First-principles data

| compound | case | method | remark | shortest adsorbate–surface Zr–N distance [Å] | shortest adsorbate–surface N–Ga distance [Å] | largest Δr(Zr–N) upon adsorption [Å] | largest Δr(C–N) upon adsorption [Å] |
|---|---|---|---|---|---|---|---|
| Zr(NEtMe)4 adsorbed on bare GaN(10-10) | adsorbed as the whole molecule, 0.55 per square nanometre | r2SCAN+rVV10 | partly dissociated, with a bond stretched by over 18% | 2.18 | 1.97 | 0.373 | 0.048 |